Calculated properties

| Crystal | Space group | Functional | Scandium 3d occupation number per atom | Occupied Sc 3d band center relative to the Fermi level [eV] | Copper 3d occupation number per atom | Occupied Cu 3d band center relative to the Fermi level [eV] |
|---|---|---|---|---|---|---|
| orthorhombic Sc3Cu | Pnma, no. 62 | r2SCAN meta-GGA | 1.9 | -1.13 | 9.6 | -3.46 |